First-principles data

When RbGa2AlF8 (Cmme) is calculated with r²SCAN+rVV10, the volume is 13.5 Å³ per atom. When W6OBr3Cl7 (R32) is calculated with r²SCAN+rVV10, the volume is 24.6 Å³ per atom. When GaOCl (Pca21) is calculated with HSE06+D3, the volume is 19.6 Å³ per atom. We ran r²SCAN+rVV10 on InGa3Sb3As (P3m1) and found that its volume is 28.4 Å³ per atom.